Q: What does DFT (r2SCAN) give for Na3Cu2OsO6 (P-1)?
A: The computed minimum direct energy gap is 1.17 eV.

Q: What does DFT (r2SCAN) give for CdInAlTe4 (I-4)?
A: The E_f is -0.55 eV/atom.